Simulation summary

DFT-PBEsol predicts that a 2D form of Hf<sub>2</sub>SSe<sub>2</sub>Te (+1.6% in-plane biaxial strain) has a workfunction of 4.99 eV.

PET-OMat-S (machine-learned potential) gives Hg2CuP (Cmcm) (remark: doubtful: it relaxed to a cell whose proportions differ from the given one's by over 8%) a heat of formation of 0.21 eV atom⁻¹.